Calculated properties

[transition-state theory on rev-vdW-DF2//r2SCAN+rVV10] SiO2 (amorphous, dried, strained exposed Si, 1.4 free OH/nm²), reaction [C6H6N]* + Ru(tmm)(CO)3 → [C6H6N]Ru(tmm)(CO)2* + CO (Ru(tmm)(CO)3 = tricarbonyl(trimethylenemethane)ruthenium) at a full inhibitor layer of aniline (bound by aniline → C6H6N* + H*; 1.4 per nm²), less one molecule per cell,, 1.45 nm² supercell, gas pressure 10 Pa (remark: not checked against measurements; an unconfirmed saddle; one patch of a glass that a learned potential made; the separated products may be too high; the slab has a lower form; with estimated vibrations): base-10 logarithm of the per-site net rate in s⁻¹ at 150 °C, assuming no competing reactions = -19.5, base-10 logarithm of the per-site net rate in s⁻¹ at 250 °C, assuming no competing reactions = -16.0, base-10 logarithm of the per-site net rate in s⁻¹ at 350 °C, assuming no competing reactions = -13.6